DFT results

According to HSE, the lanthanum–zirconium complex (La$_{\mathrm{Al}}$–Zr$_{\mathrm{Al}}$) in sapphire (Al$_{2}$O$_{3}$) has an E(+3/+2) - E$_{VBM}$ of 0.07 eV, an E$_{CBM}$ - E(+3/+2) of 8.03 eV, an E(+2/+1) - E$_{VBM}$ of 0.47 eV, an E$_{CBM}$ - E(+2/+1) of 7.64 eV, an E(+1/0) - E$_{VBM}$ of 6.12 eV and an E$_{CBM}$ - E(+1/0) of 1.99 eV.
According to r2SCAN with HSE06 band edges, substitutional indium (In$_{\mathrm{Ge}}$) in 4H-Ge (4f position, fractional coordinates 1/3, 2/3, 0.16) has an E(0/-1) - E$_{VBM}$ of 0.02 eV and an E$_{CBM}$ - E(0/-1) of 0.55 eV. Measurements on Ge (diamond, Fd-3m) find a defect level above the valence band of 0.011 eV (for In, acceptor). Measurements on Ge (phase not stated) find a defect level above the valence band of 0.0112 eV (for In, 50 to 100 K, acceptor, electrical measurement).